Simulation summary

Crystal  Symmetry  Case  Functional  Result  lab value
Sr3MoO6  P21/c  temperature: 300  r²SCAN  lattice thermal conductivity along the most conductive direction at room temperature (BTE, r2SCAN) 1.43 W/(m·K); average lattice thermal conductivity κ_L at room temperature without isotope scattering (Boltzmann transport equation, r2SCAN) 1.33 W/(m·K); relative weight of four-phonon processes in the scattering of heat-conducting phonons at room temperature (r2SCAN Boltzmann transport) 7.7 %; mean free path above which phonons carry half of the heat at room temperature (Boltzmann transport, r²SCAN) 16.4 nm; lattice thermal conductivity along the a axis at room temperature from the Boltzmann transport equation with r2SCAN 1.22 W/(m·K); component of the lattice thermal conductivity tensor along b at room temperature (DFT-r2SCAN, BTE) 1.38 W/(m·K)  -
Ag2ZnGeTe4  Pc  temperature: 300  r2SCAN+rVV10  lattice thermal conductivity along the most conductive direction at room temperature (BTE, r2SCAN) 0.97 W/(m·K); average lattice thermal conductivity κ_L at room temperature without isotope scattering (Boltzmann transport equation, r2SCAN) 0.91 W/(m·K); relative weight of four-phonon processes in the scattering of heat-conducting phonons at room temperature (r2SCAN Boltzmann transport) 24.5 %; mean free path above which phonons carry half of the heat at room temperature (Boltzmann transport, r²SCAN) 44.3 nm; lattice thermal conductivity along the a axis at room temperature from the Boltzmann transport equation with r2SCAN 0.91 W/(m·K); component of the lattice thermal conductivity tensor along b at room temperature (DFT-r2SCAN, BTE) 0.85 W/(m·K)  -
Ti2SnO6  P-31m  -  r²SCAN  lattice thermal conductivity along the most conductive direction at room temperature (BTE, r2SCAN) 8.29 W/(m·K)  -
Be2SiTe4  I-4  temperature: 300  r2SCAN+rVV10  lattice thermal conductivity along the most conductive direction at room temperature (BTE, r2SCAN) 12.18 W/(m·K); average lattice thermal conductivity κ_L at room temperature without isotope scattering (Boltzmann transport equation, r2SCAN) 12.70 W/(m·K); relative weight of four-phonon processes in the scattering of heat-conducting phonons at room temperature (r2SCAN Boltzmann transport) 5.6 %; mean free path above which phonons carry half of the heat at room temperature (Boltzmann transport, r²SCAN) 70.8 nm; lattice thermal conductivity along the a axis at room temperature from the Boltzmann transport equation with r2SCAN 12.18 W/(m·K); component of the lattice thermal conductivity tensor along b at room temperature (DFT-r2SCAN, BTE) 12.18 W/(m·K)  -
SnSi  F-43m  temperature: 300  r²SCAN  lattice thermal conductivity along the most conductive direction at room temperature (BTE, r2SCAN) 81.52 W/(m·K); average lattice thermal conductivity κ_L at room temperature without isotope scattering (Boltzmann transport equation, r2SCAN) 106.04 W/(m·K); relative weight of four-phonon processes in the scattering of heat-conducting phonons at room temperature (r2SCAN Boltzmann transport) 15.8 %; mean free path above which phonons carry half of the heat at room temperature (Boltzmann transport, r²SCAN) 757.7 nm; lattice thermal conductivity along the a axis at room temperature from the Boltzmann transport equation with r2SCAN 81.52 W/(m·K); component of the lattice thermal conductivity tensor along b at room temperature (DFT-r2SCAN, BTE) 81.52 W/(m·K)  -
CsRbPbSnBi2  P212121  temperature: 300  r²SCAN  lattice thermal conductivity along the most conductive direction at room temperature (BTE, r2SCAN) 0.16 W/(m·K); average lattice thermal conductivity κ_L at room temperature without isotope scattering (Boltzmann transport equation, r2SCAN) 0.14 W/(m·K); relative weight of four-phonon processes in the scattering of heat-conducting phonons at room temperature (r2SCAN Boltzmann transport) 19.0 %; mean free path above which phonons carry half of the heat at room temperature (Boltzmann transport, r²SCAN) 9.8 nm; lattice thermal conductivity along the a axis at room temperature from the Boltzmann transport equation with r2SCAN 0.13 W/(m·K); component of the lattice thermal conductivity tensor along b at room temperature (DFT-r2SCAN, BTE) 0.16 W/(m·K)  -
chalcopyrite zinc silicon diphosphide  I-42d  -  r²SCAN  lattice thermal conductivity along the most conductive direction at room temperature (BTE, r2SCAN) 27.88 W/(m·K)  -
Cd2Se3S  Pc  -  r2SCAN+rVV10  lattice thermal conductivity along the most conductive direction at room temperature (BTE, r2SCAN) 1.67 W/(m·K)  -
MgBe2Sc2Ti2O10  P21/c  temperature: 300  r²SCAN  lattice thermal conductivity along the most conductive direction at room temperature (BTE, r2SCAN) 9.44 W/(m·K); average lattice thermal conductivity κ_L at room temperature without isotope scattering (Boltzmann transport equation, r2SCAN) 8.57 W/(m·K); relative weight of four-phonon processes in the scattering of heat-conducting phonons at room temperature (r2SCAN Boltzmann transport) 3.6 %; mean free path above which phonons carry half of the heat at room temperature (Boltzmann transport, r²SCAN) 53.7 nm; lattice thermal conductivity along the a axis at room temperature from the Boltzmann transport equation with r2SCAN 8.53 W/(m·K); component of the lattice thermal conductivity tensor along b at room temperature (DFT-r2SCAN, BTE) 9.44 W/(m·K)  -
CuGaSe2  P-4m2  temperature: 300  r²SCAN  lattice thermal conductivity along the most conductive direction at room temperature (BTE, r2SCAN) 10.19 W/(m·K); average lattice thermal conductivity κ_L at room temperature without isotope scattering (Boltzmann transport equation, r2SCAN) 9.53 W/(m·K); Γ_4ph/Γ_total of heat-carrying phonons (r2SCAN, 300 K) 14 %; mean free path above which phonons carry half of the heat at room temperature (Boltzmann transport, r²SCAN) 153.7 nm; lattice thermal conductivity along the a axis at room temperature from the Boltzmann transport equation with r2SCAN 10.19 W/(m·K); component of the lattice thermal conductivity tensor along b at room temperature (DFT-r2SCAN, BTE) 10.19 W/(m·K)  -
cubic aluminium nitride  F-43m  temperature: 300, grain: 20  r²SCAN  lattice thermal conductivity along the most conductive direction at room temperature (BTE, r2SCAN) 312.79 W/(m·K); average lattice thermal conductivity κ_L at room temperature without isotope scattering (Boltzmann transport equation, r2SCAN) 313.12 W/(m·K); relative weight of four-phonon processes in the scattering of heat-conducting phonons at room temperature (r2SCAN Boltzmann transport) 2.0 %; mean free path above which phonons carry half of the heat at room temperature (Boltzmann transport, r²SCAN) 170.0 nm; lattice thermal conductivity along the a axis at room temperature from the Boltzmann transport equation with r2SCAN 312.79 W/(m·K); component of the lattice thermal conductivity tensor along b at room temperature (DFT-r2SCAN, BTE) 312.79 W/(m·K)  AlN (P63mc): thermal conductivity 180 W/(m K) (ceramic, sintered)
lead tetroxide  P42/mbc  -  r²SCAN  lattice thermal conductivity along the most conductive direction at room temperature (BTE, r2SCAN) 2.18 W/(m·K)  -
LiInSi  P63mc  temperature: 300  r2SCAN+rVV10  lattice thermal conductivity along the most conductive direction at room temperature (BTE, r2SCAN) 6.79 W/(m·K); average lattice thermal conductivity κ_L at room temperature without isotope scattering (Boltzmann transport equation, r2SCAN) 5.34 W/(m·K); four-phonon contribution to the total scattering rate of heat-carrying phonons at room temperature (dispersion-corrected r2SCAN) 13 %; mean free path above which phonons carry half of the heat at room temperature (Boltzmann transport, r²SCAN) 83.4 nm; lattice thermal conductivity along the a axis at room temperature from the Boltzmann transport equation with r2SCAN 4.59 W/(m·K); component of the lattice thermal conductivity tensor along b at room temperature (DFT-r2SCAN, BTE) 4.59 W/(m·K)  -
cubic cadmium(II) selenide  F-43m  temperature: 300  r2SCAN+rVV10  lattice thermal conductivity along the most conductive direction at room temperature (BTE, r2SCAN) 7.07 W/(m·K); average lattice thermal conductivity κ_L at room temperature without isotope scattering (Boltzmann transport equation, r2SCAN) 7.31 W/(m·K); four-phonon contribution to the total scattering rate of heat-carrying phonons at room temperature (dispersion-corrected r2SCAN) 42 %; mean free path above which phonons carry half of the heat at room temperature (Boltzmann transport, r²SCAN) 145.5 nm; lattice thermal conductivity along the a axis at room temperature from the Boltzmann transport equation with r2SCAN 7.07 W/(m·K); component of the lattice thermal conductivity tensor along b at room temperature (DFT-r2SCAN, BTE) 7.07 W/(m·K)  CdSe (hexagonal, point group 6mm, P63mc): thermal conductivity 6.2 W/(m K) (single crystal, in the basal plane, 293 K)
HgAl2SiAs4  I-42m  temperature: 300, grain: 50  r2SCAN+rVV10  lattice thermal conductivity along the most conductive direction at room temperature (BTE, r2SCAN) 8.09 W/(m·K); average lattice thermal conductivity κ_L at room temperature without isotope scattering (Boltzmann transport equation, r2SCAN) 7.83 W/(m·K); relative weight of four-phonon processes in the scattering of heat-conducting phonons at room temperature (r2SCAN Boltzmann transport) 18.8 %; mean free path above which phonons carry half of the heat at room temperature (Boltzmann transport, r²SCAN) 67.0 nm; lattice thermal conductivity along the a axis at room temperature from the Boltzmann transport equation with r2SCAN 8.09 W/(m·K); component of the lattice thermal conductivity tensor along b at room temperature (DFT-r2SCAN, BTE) 8.09 W/(m·K)  -
PtVB5As2P4O26  P2  temperature: 300  r²SCAN  lattice thermal conductivity along the most conductive direction at room temperature (BTE, r2SCAN) 14.79 W/(m·K); average lattice thermal conductivity κ_L at room temperature without isotope scattering (Boltzmann transport equation, r2SCAN) 11.01 W/(m·K); relative weight of four-phonon processes in the scattering of heat-conducting phonons at room temperature (r2SCAN Boltzmann transport) 13.0 %; mean free path above which phonons carry half of the heat at room temperature (Boltzmann transport, r²SCAN) 26.7 nm; lattice thermal conductivity along the a axis at room temperature from the Boltzmann transport equation with r2SCAN 14.77 W/(m·K); component of the lattice thermal conductivity tensor along b at room temperature (DFT-r2SCAN, BTE) 3.89 W/(m·K)  -
CeSn7O16  Fmmm  temperature: 300  r²SCAN  lattice thermal conductivity along the most conductive direction at room temperature (BTE, r2SCAN) 22.56 W/(m·K); average lattice thermal conductivity κ_L at room temperature without isotope scattering (Boltzmann transport equation, r2SCAN) 16.39 W/(m·K); relative weight of four-phonon processes in the scattering of heat-conducting phonons at room temperature (r2SCAN Boltzmann transport) 4.8 %; mean free path above which phonons carry half of the heat at room temperature (Boltzmann transport, r²SCAN) 42.9 nm; lattice thermal conductivity along the a axis at room temperature from the Boltzmann transport equation with r2SCAN 13.32 W/(m·K); component of the lattice thermal conductivity tensor along b at room temperature (DFT-r2SCAN, BTE) 12.16 W/(m·K)  -
LiAgIn2Te4  P2221  -  r²SCAN  lattice thermal conductivity along the most conductive direction at room temperature (BTE, r2SCAN) 2.27 W/(m·K)  -
calcite lutetium orthoborate  R-3c  -  r²SCAN  lattice thermal conductivity along the most conductive direction at room temperature (BTE, r2SCAN) 9.40 W/(m·K)  -
Al2SeO6  P321  -  r²SCAN  lattice thermal conductivity along the most conductive direction at room temperature (BTE, r2SCAN) 19.28 W/(m·K)  -
zinc blende gallium(III) nitride  F-43m  temperature: 300  r²SCAN  lattice thermal conductivity along the most conductive direction at room temperature (BTE, r2SCAN) 224.03 W/(m·K); average lattice thermal conductivity κ_L at room temperature without isotope scattering (Boltzmann transport equation, r2SCAN) 322.93 W/(m·K); relative weight of four-phonon processes in the scattering of heat-conducting phonons at room temperature (r2SCAN Boltzmann transport) 6.0 %; mean free path above which phonons carry half of the heat at room temperature (Boltzmann transport, r²SCAN) 290.3 nm; lattice thermal conductivity along the a axis at room temperature from the Boltzmann transport equation with r2SCAN 224.03 W/(m·K); component of the lattice thermal conductivity tensor along b at room temperature (DFT-r2SCAN, BTE) 224.03 W/(m·K)  GaN (P63mc): thermal conductivity 2 W/(cm K) (single crystal, 1e+18 carriers per cm³, in the basal plane, 298 K, n-type, laser flash)
PdSnS  P213  temperature: 300  r2SCAN+rVV10  lattice thermal conductivity along the most conductive direction at room temperature (BTE, r2SCAN) 14.29 W/(m·K); average lattice thermal conductivity κ_L at room temperature without isotope scattering (Boltzmann transport equation, r2SCAN) 14.81 W/(m·K); relative weight of four-phonon processes in the scattering of heat-conducting phonons at room temperature (r2SCAN Boltzmann transport) 5.0 %; mean free path above which phonons carry half of the heat at room temperature (Boltzmann transport, r²SCAN) 171.5 nm; lattice thermal conductivity along the a axis at room temperature from the Boltzmann transport equation with r2SCAN 14.29 W/(m·K); component of the lattice thermal conductivity tensor along b at room temperature (DFT-r2SCAN, BTE) 14.29 W/(m·K)  -
KInSb4  C2  temperature: 300  r2SCAN+rVV10  lattice thermal conductivity along the most conductive direction at room temperature (BTE, r2SCAN) 1.70 W/(m·K); average lattice thermal conductivity κ_L at room temperature without isotope scattering (Boltzmann transport equation, r2SCAN) 1.03 W/(m·K); relative weight of four-phonon processes in the scattering of heat-conducting phonons at room temperature (r2SCAN Boltzmann transport) 18.0 %; mean free path above which phonons carry half of the heat at room temperature (Boltzmann transport, r²SCAN) 18.9 nm; lattice thermal conductivity along the a axis at room temperature from the Boltzmann transport equation with r2SCAN 1.70 W/(m·K); component of the lattice thermal conductivity tensor along b at room temperature (DFT-r2SCAN, BTE) 1.01 W/(m·K)  -
rhombohedral antimony tritelluride  R-3m  -  r2SCAN+D4  lattice thermal conductivity along the most conductive direction at room temperature (BTE, r2SCAN) 1.94 W/(m·K)  -